Simulation summary

Q: What does HSE give for a (101̄0)-oriented trigonal K₂Mg₂Si₂O₇ surface (#162) (8.8 Å thick film)?
A: The specific surface energy is 0.7 J m-2.

Task: estimate the r²SCAN result for the (001) surface of CrCo4 (I4/m) (3.4 Å film) (remark: doubtful: the cells may be in different spin or electronic states, so their differences needn't come from the stated change).
Answer: work function 4.3 eV